According to PET-MAD-S 1.6 (machine-learned potential), a neutral hydrogen interstitial (H_{i}) in Ga4Mg2Ca3 (#12) (27-atom host supercell, chemical potentials taken from the elemental phases) has an E_f of -0.24 eV. According to hybrid DFT (HSE06), neutral antisite palladium on the indium sublattice (PdIn) in InPd3Ba2 (#166) (24-atom host supercell, chemical potentials taken from the elemental phases) (remark: doubtful: it includes the strain energy of another functional's geometry) has an E_f of -0.65 eV.